Formula  Space group  Case  Functional  Remark  Result
GeH3(OMe), 200 °C  -  -  B3LYP-D3(BJ)  -  saddle-point energy on oxide 0.67 eV; surface reaction energy on oxide -0.19 eV
Y2LiO2N  P-3m1  -  r2SCAN  -  net magnetic moment μ 0.00 μ_B/atom
600 °C-grown Ge with 10^15.1/cm³ Ga doping  -  -  VASP (PBEsol)  in holes, at the solubility limit  log₁₀(doping limit/cm⁻³) 20.76
Ag2MgF4  I4/mmm  gap: HSE06, wavelength: 589, thickness: 500  an independent-particle absorption spectrum with spin-orbit coupling (PBE, with HSE06's shift)  -  Abbe number with SOC 37.5